DFT results

HSE06 gives a (11-20)-cut slab of Ce1 Cu2 Li1 P2 (approx. thickness 8 Å, Y instead of the outermost Ce) a largest spin moment on one atom of 0.971 μB. HSE12s predicts that a 1T-Li2NiO2(0001) slab (film 9.9 angstroms in thickness) has a largest spin moment on one atom of 1.751 μB. HSE06 gives Al1 Ni1 S2 (I-42d) a largest spin moment on one atom of 0.925 μB. HISS predicts that Hf5CrN6 (P2/m) has a largest spin moment on one atom of 2.469 μB. PBEsol gives Cr1 K1 O8 S2 (P-3) a largest spin moment on one atom of 2.498 μB. r2SCAN+SOC gives Br2 Cl4 Cs2 Ir1 (I4/mmm) (remark: doubtful) a largest spin moment on one atom of 0.244 μB and a largest orbital moment on one atom, in size of 0.389 μB. HSE06 predicts that the (001) surface of BiMnO3 (Pnma) (5.4 Å film) has a largest spin moment on one atom of 3.407 μB. HSE06 predicts that Fe2 Li1 N3 Sr2 (C2/c) has a largest spin moment on one atom of 2.897 μB. LDA+U predicts that CdNiF4 (Cmmm) has a largest spin moment on one atom of 1.757 μB. LDA predicts that Cl4 Fe1 Pd1 (I-4) has a largest spin moment on one atom of 3.454 μB. r2SCAN gives a Br10 Co1 Y6(010) slab (P-1) (film 8.0 angstroms in thickness) a largest spin moment on one atom of 0.320 μB. HSE06 gives an elpasolite K2NaCrF6(110) slab (film 8.8 angstroms in thickness) a largest spin moment on one atom of 2.573 μB. r2SCAN+rVV10 gives Fe1 Ni1 O6 Ti2 (R3) a largest spin moment on one atom of 3.705 μB. PBEsol gives elpasolite Cs2NaUCl6 a largest spin moment on one atom of 2.620 μB. r2SCAN predicts that a Cr1 Ge2(001) slab (Pnma) (film 12.3 angstroms in thickness) (remark: doubtful) has a largest spin moment on one atom of 3.408 μB. TM gives Cu1 F6 Si1 (P-1) a largest spin moment on one atom of 0.804 μB. HSEsol gives CoCuC8N12 (Cmmm) (remark: not the ground state; doubtful) a largest spin moment on one atom of 0.919 μB and a median energy of the optical transitions of 9.781 eV. r2SCAN predicts that an isolated sheet of Br2 Co1 O3 Sb2 has a largest spin moment on one atom of 2.544 μB. r2SCAN gives a Cr1 H6 K2 Na1(110) slab (Fm-3m) (film 8.5 angstroms in thickness) a largest spin moment on one atom of 3.026 μB. LDA+U gives an isolated sheet of Cr1 In1 S3 a largest spin moment on one atom of 3.087 μB. PBEsol gives a Se dopant on a Cl site in Cl2 F1 H1 Sr2 (P-4m2) (1 out of 16) (remark: doubtful: two programs disagree under PBEsol) a largest spin moment on one atom of 0.518 μB. r2SCAN predicts that a Re dopant on a Lu site in Lu1 O4 V1 (C2/c) (1 out of 4) (remark: doubtful: two programs disagree under PBEsol) has a largest spin moment on one atom of 1.585 μB. PBEsol predicts that an Ag2 Al1 Co3(100) slab (C2/m) (film 16.2 angstroms in thickness) has a largest spin moment on one atom of 1.695 μB. HSE06 predicts that a (100)-cut slab of Eu1 F1 Sb1 Zn1 (approx. thickness 8 Å, Bi instead of the outermost Sb) has a largest spin moment on one atom of 6.859 μB. r2SCAN gives W substituting for Mg in orthorhombic MgGeN2 (Pna21) (1 in 8) (remark: doubtful: two programs disagree under PBEsol) a largest spin moment on one atom of 0.894 μB. r2SCAN predicts that N substituting for O (site 4 of 4) in Na4CoO4 (P-1) (1 in 16) (remark: not the ground state) has a largest spin moment on one atom of 3.067 μB. HSE12 gives an As2 Ba1 Fe1 Rh1(100) slab (I-4m2) (film 4.0 angstroms in thickness) a largest spin moment on one atom of 3.286 μB. HISS gives D03 Fe3Ga (Fm-3m) a largest spin moment on one atom of 3.279 μB. Experiment gives Fe3Ga (Fm-3m) an ordered moment of 1.5 μB (for Fe, 298 K, site A). HSE06 predicts that Mn substituting for Ti (site 4 of 4) in Ti4Ru2NiAl9 (P4mm) (1 in 8) has a largest spin moment on one atom of 4.045 μB. r2SCAN gives a Sb dopant on a Ni site (6-fold site) in Mo3 Ni2 O8 (P63mc) (1 out of 4) (remark: doubtful: the cells may differ in a second way, such as a distortion that only some of them made, so their differences needn't come from the stated change) a largest spin moment on one atom of 1.635 μB. vdW-DF2 gives F2 Fe1 O2 Sb1 (C2/c) a largest spin moment on one atom of 3.916 μB. HSE06 predicts that a Li dopant on a Pb site (site 2 of 3) in O5 Pb3 Ti1 (P21) (1 out of 12) (remark: doubtful: the result may have an error that comes from the set-up or the analysis) has a largest spin moment on one atom of 0.209 μB.